We ran RPBE on rhombohedral magnesium peroxide (MgO2) in R-3m, #166 and found that its E − E(Pa-3) is 57.69 meV/atom.